Ba4SnBi4 in P4_2/nmc by r²SCAN+rVV10 → principal component of the electric field gradient at the barium site -3.46 ×10²¹ V/m², Ba quadrupolar asymmetry parameter η_Q 0.55, magnitude of e²qQ/h at the Ba site 19.8 MHz, highest NQR transition frequency for Ba 10.4 MHz, principal component of the electric field gradient at the tin site -0.10 ×10²¹ V/m², Sn quadrupolar asymmetry parameter η_Q 0.00
Mn2AuBr8 in C2/m by r²SCAN+U+rVV10 → principal component of the electric field gradient at the manganese site 4.73 ×10²¹ V/m², Mn quadrupolar asymmetry parameter η_Q 0.37, magnitude of e²qQ/h at the Mn site 37.8 MHz, highest NQR transition frequency for Mn 11.0 MHz
CaNiIn4 in Cmcm by DFT-r2SCAN → principal component of the electric field gradient at the calcium site 1.68 ×10²¹ V/m², Ca quadrupolar asymmetry parameter η_Q 0.02, magnitude of e²qQ/h at the Ca site 1.66 MHz, highest NQR transition frequency for Ca 0.355 MHz, principal component of the electric field gradient at the nickel site -1.20 ×10²¹ V/m², Ni quadrupolar asymmetry parameter η_Q 0.38
Na3PdRh3O8 in R-3m by DFT-r2SCAN → principal component of the electric field gradient at the sodium site -0.55 ×10²¹ V/m², Na quadrupolar asymmetry parameter η_Q 0.84, magnitude of e²qQ/h at the Na site 1.38 MHz, highest NQR transition frequency for Na 0.766 MHz, principal component of the electric field gradient at the rhodium site -1.52 ×10²¹ V/m², Rh quadrupolar asymmetry parameter η_Q 0.84
NiRh2Se2 in Ibam by DFT-r2SCAN → principal component of the electric field gradient at the selenium site -4.44 ×10²¹ V/m², Se quadrupolar asymmetry parameter η_Q 0.53
CaAg4Ga2 in P4_2/mnm by DFT-r2SCAN → principal component of the electric field gradient at the gallium site 3.82 ×10²¹ V/m², Ga quadrupolar asymmetry parameter η_Q 0.64, magnitude of e²qQ/h at the Ga site 15.8 MHz, highest NQR transition frequency for Ga 8.42 MHz
NiTiVS4 in Imma by DFT-r2SCAN → principal component of the electric field gradient at the nickel site -4.89 ×10²¹ V/m², Ni quadrupolar asymmetry parameter η_Q 0.77, magnitude of e²qQ/h at the Ni site 19.1 MHz, highest NQR transition frequency for Ni 10.5 MHz, principal component of the electric field gradient at the titanium site 1.49 ×10²¹ V/m², Ti quadrupolar asymmetry parameter η_Q 0.63
TiTa3C2As2 in P3m1 by DFT-r2SCAN → principal component of the electric field gradient at the titanium site 0.89 ×10²¹ V/m², Ti quadrupolar asymmetry parameter η_Q 0.00, magnitude of e²qQ/h at the Ti site 5.31 MHz, highest NQR transition frequency for Ti 1.14 MHz
C16H14Cl2CuN4S2 in P2_1/c by r²SCAN+rVV10 → principal component of the electric field gradient at the copper site -1.97 ×10²¹ V/m², Cu quadrupolar asymmetry parameter η_Q 0.66, magnitude of e²qQ/h at the Cu site 10.5 MHz, highest NQR transition frequency for Cu 5.62 MHz, principal component of the electric field gradient at the sulfur site -21.1 ×10²¹ V/m², S quadrupolar asymmetry parameter η_Q 0.85
Gd3WO6Cl3 in P6_3/m by DFT-r2SCAN → principal component of the electric field gradient at the oxygen site 3.48 ×10²¹ V/m², O quadrupolar asymmetry parameter η_Q 0.76, magnitude of e²qQ/h at the O site 2.16 MHz, highest NQR transition frequency for O 0.593 MHz, principal component of the electric field gradient at the chlorine site -3.97 ×10²¹ V/m², Cl quadrupolar asymmetry parameter η_Q 0.55
MgPt6Ga8 in R-3 by DFT-r2SCAN → principal component of the electric field gradient at the magnesium site 2.63 ×10²¹ V/m², Mg quadrupolar asymmetry parameter η_Q 0.00, magnitude of e²qQ/h at the Mg site 12.7 MHz, highest NQR transition frequency for Mg 3.80 MHz
Hf3Si2 in P4/mbm by DFT-r2SCAN → principal component of the electric field gradient at the silicon site 1.97 ×10²¹ V/m², Si quadrupolar asymmetry parameter η_Q 0.26